Simulation summary

Formula & System & Theory & Remark & Result \\
\hline
Pca2₁ Hf$_{0.5}$Zr$_{0.5}$O$_2$ with 6.25% Y on cation sites, compensated by vacancies on 1.56% of O sites & (001) thin film, in-plane biaxial strain -2%, one Hf$_{15}$Zr$_{15}$Y$_2$O$_{63}$ quasirandom supercell, homogeneous ferroelectric switching along the polar/spacer layer-exchange path & r2SCAN meta-GGA & the same calculation in r2SCAN+rVV10 missed its lab check; real films switch at far lower fields & intrinsic coercive field from the maximum slope of the switching path, forward 10.6 MV/cm; backward-switching intrinsic E$_c$, from the steepest gradient of the energy–polarization path 8.1 MV/cm \\
monoclinic ZrO$_2$ & V$_\text{O}$–V$_\text{O}$ pair, charge +1, spin 1/2, on the O site with 4 Zr at a mean 2.21 Å and the O site with 3 Zr at a mean 2.09 Å, about C1 symmetry, nucleus: Zr with 7 O at 2.06 to 2.27 Å, 3.41 Å from the atom with the most spin & HSE06 hybrid DFT & not checked against measurements & ⁹¹Zr quadrupole coupling constant C$_Q$ -28.7 MHz; quadrupole asymmetry parameter 0.33 \\
otherwise H-covered 4H-SiC(000-1) with bilayer steps & reaction SiH2(g) → SiH2* (addition to dangling bonds; the Si atom bridges the two sites) at two neighbouring atoms of a step's edge (bare Si and bare Si), 2.62 nm² cell & r2SCAN+rVV10 & - & length of the shorter of the two new Si–Si bonds in the product 2.40 Å; length after reaction of the longer of the two Si-Si bonds formed 2.41 Å \\
metathesis reaction InF$_3$ + BH$_3$ → InHF$_2$ + BH$_2$F in the gas phase & - & transition-state theory with Eckart tunneling on PBE0-D3(BJ)//ωB97X-D3(BJ) & not checked against measurements; in ωB97M-V at 300 °C it's limited by collisions, so only an upper bound; overstated, as the saddle lies below the reactants & log10 k at 100 °C (high-pressure limit, k in cm³ molecule⁻¹ s⁻¹) -9.2; log10 k at 200 °C (high-pressure limit, k in cm³ molecule⁻¹ s⁻¹) -9.2; log10 k at 300 °C (high-pressure limit, k in cm³ molecule⁻¹ s⁻¹) -9.1; log10 k at 400 °C (high-pressure limit, k in cm³ molecule⁻¹ s⁻¹) -9.1 \\
gaseous GeCl2Br & name: bromodichlorogermyl radical & binary-encounter-Bethe (BEB) theory on Hartree-Fock orbitals with an ωB97M-V threshold & not checked against measurements & maximum total electron ionization cross section σ$_{max}$ 12.8 Å²; electron energy at the ionization cross section maximum 66 eV \\
amorphous InGaZnO$_4$ cooled from the melt at 3 K/ps & Zn atom (neighbours O at 1.91, 1.93, 2.00 and 2.16 Å; H at 1.67 Å; nearest metal Zn at 2.81 Å; 1.67 Å from the defect) at interstitial H (charge 0; as H on metal; nearest metals Zn at 1.7 Å, Zn at 1.7 Å, Ga at 2.8 Å, In at 3.1 Å and In at 3.2 Å) & r2SCAN meta-GGA & a learned potential made the glass; the structure isn't a minimum in HSE06; the isotropic part lacks core polarization; this form is never the stable one in HSE06 & contact hyperfine coupling to the Zn-67 nucleus -58.8 MHz; principal ⁶⁷Zn hyperfine coupling constant of smallest magnitude -47.7 MHz; ⁶⁷Zn hyperfine principal value (intermediate in magnitude) -49.6 MHz; zinc-67 principal hyperfine parameter A of largest magnitude -79.0 MHz \\
N segregant at the Ta-terminated Ir(111)/WC-type TaN(0001) coincidence interface & most favorable segregation site, 1 solute per 1.02 nm², supercell with 16:13 surface cells, rotation angle 13.9°, in-plane strains in TaN of 2.7% and 2.7% & r2SCAN meta-GGA & an idealized interface, with no sites tried inside the TaN & r$_{min}$(N–Ta) measured from the solute 2.05 Å; r$_{min}$(N–Ir) measured from the solute 2.37 Å; shortest N-N distance from the solute 2.81 Å; Bader charge of the nitrogen solute -1.40 e; Voronoi volume of the N solute 11.0 Å³ \\
SiO$_2$(101) (α-cristobalite, single SiOH: 4.9 nm⁻²) & N atom (in a molecule with no bond to the surface; bonded to 2 C and Si; accepting an H bond from O) of intact adsorbed SiMe3(NEt2), adsorbed at an areal density of 0.61/nm² & r2SCAN+rVV10 & - & bond length d(N-C) 1.48 Å; bond length d(N-Si) 1.78 Å; H···A distance as acceptor A in O–H···A 1.61 Å; height h above the top non-H atom of the adsorbate-free slab 2.0 Å \\
gas-phase reaction TaEt4 → TaEt3 + Et & - & a collision-limit estimate on ωB97M(2)//PBE0-D3(BJ) & not checked against measurements; a ground state's spin is unsure & upper bound on log10(k∞/s⁻¹) at 200 °C -10.9; upper bound on log10(k∞/s⁻¹) at 300 °C -5.6; upper bound on log10(k∞/s⁻¹) at 400 °C -1.9 \\
isolated C⁰–Cs⁰ atom pair & lowest potential curve found, separated-atom asymptote set to zero & scalar-relativistic r2SCAN & not checked against measurements & interatomic potential at 1.6 Å 3.744 eV; interatomic potential at 1.8 Å 0.847 eV; interatomic potential at 2 Å -0.585 eV; interatomic potential at 2.2 Å -1.731 eV \\
ferroelectric orthorhombic HfO$_2$ & F$_\text{O}$–H$_\text{i}$ pair, lowest-energy configuration for each charge state & HSE06 hybrid DFT & not checked against measurements & minimum principal component of the elastic dipole tensor for q = 0 (positive = expansive) -1.1 eV; second-largest principal component of the elastic dipole tensor for charge state 0 (positive if the defect expands the lattice) 4.8 eV; highest principal component of the elastic dipole tensor, P$_{max}$ (charge state 0, positive for expansion of the host) 8.3 eV \\
gaseous IrClBr3 & name: tribromochloroiridium & ωB97M-V//ωB97X-D3(BJ) & a ground state's spin is unsure; spin-contaminated & E(cation, optimized) − E(cation, neutral geometry) -0.45 eV; anion relaxation energy (E$_{relaxed}$ − E$_{neutral}$ geometry) -0.89 eV \\
gaseous RhCp(NCMe)⁺ & cation of: (acetonitrile)(cyclopentadienyl)rhodium & ωB97M-V//ωB97X-D3(BJ) & - & spin multiplicity of the ground state 2 \\
zinc-blende Si$_{0.5}$Ge$_{0.5}$ & B$_\text{Si}$–V$_\text{Si}$ pair, an ordered alloy, charge -1, spin 1, about Cs symmetry, nucleus: Si with 4 Ge at 2.40 to 2.43 Å, 5.74 Å from the atom with the most spin, mean of 2 alike & PBEsol on HSE06 geometries & - & N↑ − N↓ in the atom's Voronoi cell 0.055 electrons \\
an isolated pair of neutral S and Ar atoms & lowest electronic state found, classical scattering by the repulsive part of the potential, Ar striking S at rest, by laboratory energy & scalar-relativistic r2SCAN & not checked against measurements & stopping cross section due to elastic nuclear collisions at 225 eV 372 eV Å²; stopping cross section due to elastic nuclear collisions at 674 eV 641 eV Å²; stopping cross section due to elastic nuclear collisions at 2246 eV 918 eV Å²; stopping cross section due to elastic nuclear collisions at 6738 eV 1180 eV Å² \\
β-Si$_3$N$_4$(0001) with surface densities of 6.0 nm⁻² for NH$_2$ and 6.0 nm⁻² for NH & band of the antisymmetric N-H stretch of weakly hydrogen-bonded NH2 bonded to Si (2 modes per cell) at the reacting site after the step N-H* + Hf(MeCp)2Me(OMe) → N-Hf(MeCp)2(OMe)* + CH4, in-plane cell area of 1.5 nm² & rev-vdW-DF2 & not checked against measurements; the product may have lower forms & infrared band strength per cell for out-of-plane polarisation 28 km/mol \\